DFT results

PBEsol on HSE06 geometries gives a defect pair of Sc on the Hf site and C on the O site in o-HfO₂ (Pca2₁, #29) (charge 0, spin 1/2, on the O site with 3 Hf at a mean 2.10 Å, about C1 symmetry, nucleus: Hf with 7 O at 2.03 to 2.25 Å, 4.64 Å from the atom with the most spin) (remark: this charge is never the stable one; the electron may be partly the host's own; the isotropic part lacks core polarization) an isotropic hyperfine coupling constant of ¹⁷⁷Hf of 11.4 MHz and a dipolar ¹⁷⁷Hf hyperfine coupling constant T (A∥ = a_iso + 2T) of 0.61 MHz.